Computed values

We ran r²SCAN+rVV10 on Nd-substituted polar orthorhombic Hf0.5Zr0.5O2 with Nd on 18.8% of cation sites and 4.69% of the O sites vacant to compensate it (zero stress, single Hf13Zr13Nd6O61 SQS, single domain, axis 1 ∥ long axis, axis 3 ∥ P (fluorite reference)) (remark: not checked against measurements; the polar phase is strongly distorted) and found that its elastic stiffness C44 is 68 GPa, its elastic stiffness C55 is 59 GPa and its elastic stiffness C66 is 78 GPa.

We ran DFT (r2SCAN) on ZrO2 (Pca2₁) doped with Ti at 6.25% of the cation sublattice ((111)-oriented film, ε = -1% (biaxial), one Zr30Ti2O64 special quasirandom structure, monodomain, x1 along the long cell axis, x3 along P referenced to fluorite) (remark: not checked against measurements) and found that its elastic stiffness C44 is 84 GPa, its elastic stiffness C55 is 81 GPa and its elastic stiffness C66 is 122 GPa.